Formula	Symmetry	Case	Method	Integrated spin magnetization in the atom's Voronoi volume [electrons]
diamond cubic silicon	Fd-3m, cubic	Al-Cr pair (Al<sub>Si</sub>–Cr<sub>i</sub>), charge +1, spin 2, about Cs symmetry, nucleus: Si with 4 Si at 2.33 to 2.36 Å, 4.88 Å from the atom with the most spin	r²SCAN on HSE06 geometries	0.018